Computed values

When an O atom (bonded to 1 In and 2 Ga at 1.86 to 2.23 Å) in amorphous InGaZnO4 of low density (4.75 g/cm³) (defect-free, quenched sample 3) is calculated with HSE06 on r²SCAN geometries (remark: such values missed their lab check; a learned potential made the glass), the quadrupole coupling C_Q of ¹⁷O is 5.99 MHz.